Task: estimate the r2SCAN+rVV10 result for LiTl2PSe4 (No. 82).
Answer: enthalpy of formation -0.53 eV/atom

Task: estimate the r2SCAN result for VRu2Ir (No. 40).
Answer: enthalpy of formation -0.29 eV/atom

Task: estimate the r2SCAN result for ScRu2Sn2 (No. 59).
Answer: enthalpy of formation -0.39 eV/atom

Task: estimate the r2SCAN+rVV10 result for Cs2TlGaCl6 (No. 225).
Answer: enthalpy of formation -1.79 eV/atom

Q: What does r2SCAN give for Pt4Ag3 (No. 8)?
A: The enthalpy of formation is 0.01 eV/atom.

Q: What does r2SCAN+U give for Fr3PuF7 (Cm)?
A: The enthalpy of formation is -3.38 eV/atom.

Task: estimate the r2SCAN result for Ba3PdPt (No. 12).
Answer: enthalpy of formation -0.63 eV/atom

Q: What does r2SCAN give for Y5BiP4 (No. 166)?
A: The enthalpy of formation is -1.70 eV/atom.

Q: What does r2SCAN give for Cr5B6 (No. 65)?
A: The enthalpy of formation is -0.39 eV/atom.

Q: What does r2SCAN give for FeNi2Zn (No. 123)?
A: The enthalpy of formation is -0.15 eV/atom.

Task: estimate the r2SCAN result for La2AlSi (Pmc21).
Answer: enthalpy of formation -0.66 eV/atom

Task: estimate the r2SCAN result for TaNb2C2 (Immm).
Answer: enthalpy of formation -0.64 eV/atom

Q: What does r2SCAN give for Ho4Zr3O12 (P-1)?
A: The enthalpy of formation is -3.88 eV/atom.

Q: What does r2SCAN give for NbRhAu (No. 107)?
A: The enthalpy of formation is -0.36 eV/atom.

Task: estimate the r2SCAN+U+rVV10 result for PbV2Cl6 (P-31m).
Answer: enthalpy of formation -1.51 eV/atom

Task: estimate the r2SCAN+rVV10 result for C15H19NO2 (P-1).
Answer: enthalpy of formation -0.15 eV/atom

Task: estimate the r2SCAN result for Pd2CuAg (No. 123).
Answer: enthalpy of formation -0.09 eV/atom

Task: estimate the r2SCAN result for La2Al2Si (No. 63).
Answer: enthalpy of formation -0.66 eV/atom

Q: What does r2SCAN+rVV10 give for FrNaHgTe2 (No. 67)?
A: The enthalpy of formation is -0.84 eV/atom.

Task: estimate the r2SCAN+rVV10 result for HgIn2ThI6 (No. 146).
Answer: enthalpy of formation -0.82 eV/atom

Q: What does r2SCAN+U give for CaAgCrF6 (No. 163)?
A: The enthalpy of formation is -3.00 eV/atom.

Q: What does r2SCAN+rVV10 give for Tl2Au2P2Se6 (No. 12)?
A: The enthalpy of formation is -0.25 eV/atom.

Q: What does r2SCAN+rVV10 give for Ni2VSe4 (No. 111)?
A: The enthalpy of formation is -0.50 eV/atom.

Q: What does r2SCAN+rVV10 give for C18H22CuN4O8 (P-1)?
A: The enthalpy of formation is -0.39 eV/atom.

Q: What does r2SCAN give for Sc3PdGa3Si2 (No. 189)?
A: The enthalpy of formation is -0.76 eV/atom.

Q: What does r2SCAN give for Sc3PdPtIn3 (No. 174)?
A: The enthalpy of formation is -0.86 eV/atom.

Q: What does r2SCAN give for NbMoRh6 (No. 187)?
A: The enthalpy of formation is -0.42 eV/atom.

Task: estimate the r2SCAN result for Li3Er2BiS6 (C2/m).
Answer: enthalpy of formation -1.70 eV/atom

Q: What does r2SCAN+rVV10 give for C12H30Cl3CoN6 (No. 148)?
A: The enthalpy of formation is -0.26 eV/atom.

Task: estimate the r2SCAN result for Hf4Ni2S (C2/m).
Answer: enthalpy of formation -0.72 eV/atom

Task: estimate the r2SCAN result for TlTiHF6 (No. 1).
Answer: enthalpy of formation -2.88 eV/atom

Q: What does r2SCAN+rVV10 give for Cs2HgSeBr6 (No. 139)?
A: The enthalpy of formation is -1.05 eV/atom.